Simulation summary

triclinic Al13Ge2P10Sb5 (P1), two dopants in close proximity / hybrid DFT (HSE06) (remark: doubtful: it includes the strain energy of another functional's geometry) / pair interaction energy (negative = attractive) 0.211 eV
FeSeS (P213), (001) surface, 5.5 Å film / hybrid DFT (HSE06) / calculated direct gap Eg,dir 2.737 eV
orthorhombic Ta2Nb3VGe4 (Amm2) / PET-OMAD-S (machine-learned potential) / bulk modulus B0 178 GPa
orthorhombic ordered Ga0.75Al0.25P0.75As0.25 (Pmm2), neutral Ga vacancy defect (site 3 of 3), vs. pure elements, 32 atoms/cell / DFT (r2SCAN) / formation energy 4.3 eV
TiPdCuIn (F-43m), (110) surface, 4.4 Å film / DFT (r2SCAN) / mean density of states in a window of roughly ±0.2 eV centred on EF 0.852 states/eV per atom
chalcopyrite MgSiP2, Ge-on-P substitution, 1-in-20 replacement / DFT (r2SCAN) / cell parameter a 5.737 Å / lattice parameter c 10.23 Å / average distance from the dopant site to its 2 nearest neighbors 2.362 Å / relative change in volume per atom 0.944 %
tetragonal Ta2Ru5Co (P4/mmm) / BEEF-vdW / calculated E_gap 0.0 eV
tetragonal CoAlGe (P4/nmm), Si-on-Ge substitution, 1-in-8 replacement / hybrid DFT (HSE06) / mean density of states in a window of roughly ±0.4 eV centred on EF 0.255 states/eV per atom / spin polarisation of the electronic states near the Fermi level 6.41 % / total spin moment per cell 5.503 μB / maximum spin magnetic moment on a single atom 0.896 μB